Computed values

r²SCAN on HSE06 geometries gives a W substitutional on Si in 4H-SiC (4H host, h site of the Si sublattice, -1 charge state, spin-3/2, near-C3v symmetry) a net spin on all the C atoms of 0.62 electrons, a net spin on all the Si atoms of 0.80 electrons and a net spin on all the W atoms of 1.59 electrons.